r2SCAN on HSE06 geometries run on α-quartz SiO2 (P3221), N on O's site next to Sn on Si's site, charge 0, spin 1/2, about C1 symmetry, nucleus: O with 2 Si at 1.60 Å, 2.64 Å from the atom with the most spin finished: C_Q(¹⁷O) = -4.89 MHz, spin density integrated over the atom's Voronoi cell = 0.008 electrons
r2SCAN on HSE06 geometries run on monoclinic HfO2 (P21/c), interstitial W, charge -1, spin 1/2, about C1 symmetry, nucleus: O with 1 W at 2.11 Å and 3 Hf at 2.11 to 2.17 Å, 2.11 Å from the atom with the most spin finished: C_Q(¹⁷O) = -2.25 MHz, spin density integrated over the atom's Voronoi cell = 0.049 electrons
r2SCAN on HSE06 geometries run on alpha-Al2O3 (R-3c), Cl on O's site next to interstitial H, charge +1, spin 1/2, about C1 symmetry, nucleus: O with 4 Al at 1.84 to 1.98 Å and 1 H at 2.01 Å, 2.01 Å from the atom with the most spin (remark: this charge is never the stable one) finished: C_Q(¹⁷O) = 2.00 MHz, spin density integrated over the atom's Voronoi cell = 0.051 electrons
PBEsol on HSE06 geometries run on anatase titania (I4_1/amd, no. 141), Cu at the Ti position (Cu_Ti), charge +1, spin 2, about Cs symmetry, nucleus: O with 2 Ti at 1.92 Å and 1 Cu at 1.96 Å, 1.96 Å from the atom with the most spin (remark: a lower, rearranged state exists; the sign means little, as η is near 1) finished: C_Q(¹⁷O) = -3.38 MHz